Computed values

* α-quartz silica (P3221), Fe_Si, charge 0, spin 2, about C2 symmetry, nucleus: O with 2 Si at 1.61 to 1.62 Å, 3.51 Å from the atom with the most spin, mean of 2 alike: HSE06 ¹⁷O principal hyperfine coupling constant (smallest in magnitude) -0.15 MHz, principal component of A(¹⁷O) with the second-largest magnitude -0.18 MHz, ¹⁷O A-tensor eigenvalue of largest magnitude -1.00 MHz, core-polarisation term of the isotropic ¹⁷O HFCC 0.04 MHz
* monoclinic hafnium oxide (P21/c), Mo_i, charge -3, spin 1/2, about C1 symmetry, nucleus: O with 4 Hf at 2.17 to 2.28 Å and 1 Mo at 2.23 Å, 2.23 Å from the atom with the most spin: HSE06 (remark: this charge is never the stable one) ¹⁷O principal hyperfine coupling constant (smallest in magnitude) -39.5 MHz, principal component of A(¹⁷O) with the second-largest magnitude -40.3 MHz, ¹⁷O A-tensor eigenvalue of largest magnitude -49.9 MHz, core-polarisation term of the isotropic ¹⁷O HFCC 1.88 MHz